10 µm of 2H-C, doped to 5e15 cm⁻³; Band-to-band tunnelling model with HSE06 gap and PBE momentum matrix elements (remark: an upper limit); log10(J_tunnel) at V_BR -20 A/cm²
tetragonal Cs2YbI2F2 in I4/mmm; r2SCAN+rVV10; ΔH_f -2.59 eV/atom
hexagonal W2CS2(0001) slab in P63/mmc; r²SCAN; vacuum work function 5.13 eV
tellurium–gallium complex in a silicon layer of thickness 15 µm and dopant density 1×10¹⁴ cm⁻³; VASP (PBE, full mesh); trap depth E_c − E_t of the last level 0.276 eV; log10 of the dark current density -19.4 A/cm²